Computed values

Sc2In3N5 (space group Imm2) / DFT (r2SCAN) / wavenumber of the lowest-lying optical phonon at the Brillouin zone centre (negative if imaginary): 79.44 1/cm / ⟨ε_∞⟩: 6.609 / long-wavelength refractive index n_∞ averaged over polarisation directions: 2.571